When the (010) InAl4As3Sb2 surface (space group Cm) (8.4 Å film) is calculated with HSE12, the electron affinity is 3.88 eV.

When the (001) surface of SrY2F8 (space group C2) (5.1 Å film) is calculated with r²SCAN, the electron affinity is 1.11 eV.

When a free-standing 2D crystal of TaSe2H (space group R3m) (2 layers) is calculated with mBEEF, the electron affinity is 3.91 eV.

We ran r²SCAN on the (11-20) RbNbCl6 surface (space group R-3) (9.4 Å film) and found that its electron affinity is 5.19 eV.

We ran HSE on the (11-20) Ga3Al2P2Sb3 surface (space group R3m) (6.2 Å film) and found that its electron affinity is 4.65 eV.

We ran HSE on the (10-10) Ba2Pd6SiAs surface (space group R-3m) (7.7 Å film) and found that its electron affinity is 3.26 eV.

We ran r2SCAN+rVV10 on a free-standing 2D crystal of Ge2Sb2Se5 (space group P-3m1) (2 layers) and found that its electron affinity is 4.61 eV.

We ran GGA-PBEsol on the (110) surface of CdSbO2Cl (space group P21/m) (6.6 Å film) and found that its electron affinity is 3.72 eV.

We ran GGA-PBEsol on the (100) Na4GaI5 surface (space group C2/m) (13.1 Å film) and found that its electron affinity is 2.16 eV.

We ran r²SCAN on a free-standing 2D crystal of kermesite (Sb2OS2) (2 layers) and found that its electron affinity is 3.59 eV.

We ran HSEsol on the (100) Rb2SiH5F surface (space group I4mm) (11.4 Å film) and found that its electron affinity is 1.38 eV.

We ran GGA-PBEsol on the (110) surface of LiI (space group Fm-3m) (6.3 Å film) and found that its electron affinity is 2.24 eV. In the lab, LiI (Fm-3m) shows an electron affinity of 1.4 eV.